With DFT (r2SCAN), we obtain for Lu2WO3F6 [P3c1, no. 158] an electronic permittivity of 2.47, a lowest optical vibration at Γ of 46 cm⁻¹ and a highest vibration at Γ, with the longitudinal shift of 1030 cm⁻¹.